Simulation summary

## clean α-Al$_{2}$O$_{3}$(0001) slab, surface Al atom (bonded to 5 O; 1.4 Å below the adsorbate-free surface's top heavy atom) beside reacted Ta(NMe2)5 (split into C8H24N4Ta (on Al and O) and C2H6N (on Al)), surface concentration Γ = 0.73 nm⁻²
HSE06 ΔSCF on r2SCAN+rVV10 geometries results
remark: its lab check passed, but had no case like this; its calibration, in a metal, may not carry over; other products may be lower
Al 2p3/2 BE (vs. E$_{vac}$ of the adsorbate-free surface, one-point calibration to experiment): 78.52 eV

## bare RuAl(110), surface Al atom (bonded to 6 Ru and 3 Al, and to Cl of the adsorbate; level with the adsorbate-free surface's top heavy atom) beside reacted ClF3 (split into Cl (on Al and Ru), F (on Al and Ru) and 2 × F (on Al)), coverage 1.00 per nm²
PBEsol ΔSCF on r2SCAN+rVV10 geometries results
remark: its lab check passed, but had no case like this; its calibration, in a metal, may not carry over; other products may be lower
binding energy E$_{b}$ of the aluminum 2p3/2 level with respect to the Fermi energy after calibration to one experimental line: 72.31 eV

## clean (110) surface of NiAl, surface Al atom (bonded to 6 Ni and 4 Al, and to Ga of the adsorbate; level with the adsorbate-free surface's top heavy atom) beside reacted GaEt3 (split into C4H10Ga (on Al and Ni) and C2H5 (on Al and Ni)), surface concentration Γ = 1.08 nm⁻²
r2SCAN ΔSCF on r2SCAN+rVV10 geometries results
remark: its lab check passed, but had no case like this; its calibration, in a metal, may not carry over; other products may be lower
binding energy E$_{b}$ of the aluminum 2p3/2 level with respect to the Fermi energy after calibration to one experimental line: 72.48 eV

## AlN(0001) with a 3:4 ratio of adsorbed F to top-layer Al, surface Al atom (bonded to 3 N, and to Cl of the adsorbate; 1.8 Å below the adsorbate-free surface's top heavy atom) beside reacted SiCl4 (split into Cl3Si (on F) and Cl (on Al)), surface concentration Γ = 1.00 nm⁻²
PBEsol ΔSCF on r2SCAN+rVV10 geometries results
remark: its lab check passed, but had no case like this; the slab has an unscreened polarization field; the slab's own field lowers the top's lines by roughly 0.55 eV against the substrate's; its calibration, in a metal, may not carry over; other products may be lower
Al 2p3/2 BE (vs. E$_{vac}$ of the adsorbate-free surface, one-point calibration to experiment): 80.42 eV